Computed values

When Li2C2N2SeS (Pm) is calculated with PET-MAD-S 1.6 (machine-learned potential), the lowest optical phonon at the zone centre (negative if imaginary) is 51.10 cm⁻¹.

We ran HSE06+BSE on H2S2Sr (P-3m1, trigonal) and found that its binding energy of the lowest direct exciton is 1.093 eV, its energy of the lowest bright exciton is 4.411 eV and its refractive index at 589 nm with excitons is 1.992.

We ran SCAN on AsAuKLi (R3m, rhombohedral) and found that its density of states within about 0.2 eV of the Fermi level is 0.054 states/eV per atom.

When Hg2MgSeTe2 (P3m1, trigonal) is calculated with PET-OMat-S (machine-learned potential) (remark: without LO-TO splitting), the highest zone-center phonon frequency is 228 cm-1.

We ran DFT (PBEsol) on FeNi4PdPt2 (P-4m2, tetragonal) (external pressure of 12 GPa) and found that its net magnetic moment is 0.81 μB/atom.

We ran DFT (PBEsol) on Al2Co2NiRu (P3m1, trigonal) and found that its volume is 11.7 Å³/atom.

We ran DFT-LDA on Zr4N3 (R3m) (+0.8% biaxial strain in the (0001) plane) (remark: doubtful: the average over energy may be far from the value at the Fermi level itself, and can even change the other way) and found that its density of states within about 0.2 eV of the Fermi level is 0.659 states/eV per atom.

When GaI3Na2 (C2/c, monoclinic) is calculated with HSE06 hybrid DFT, the density is 3.907 g/cm³, the mean distance to the nearest neighbour is 3.243 Å, the lattice constant a is 8.035 Å, the lattice constant b is 13.90 Å, the lattice constant c is 8.016 Å and the β of the conventional cell is 109.5 °.

We ran DFT-LDA on IrSn2 (Fm-3m) and found that its density of states within about 0.2 eV of the Fermi level is 0.433 states/eV per atom and its mean Fermi velocity is 7.674 10⁵ m/s.

When calcium orthotellurate (R-3, rhombohedral) is calculated with LAK, the hole mass (harmonic mean over directions) is 2.401 m_e.

When an ultrathin sheet of magnesium chloride (in-plane εxx = εyy = -0.5%) is calculated with evGW0@r²SCAN (remark: doubtful), the computed smallest direct gap is 10.32 eV.

We ran PBEsol+DMFT on FeHf5Mo4 (P4/mmm, tetragonal) and found that its largest lasting moment of a d shell in the paramagnet is 0.337 μB, its largest instantaneous moment of a d shell is 1.787 μB and its mass enhancement of the quasiparticles is 1.171.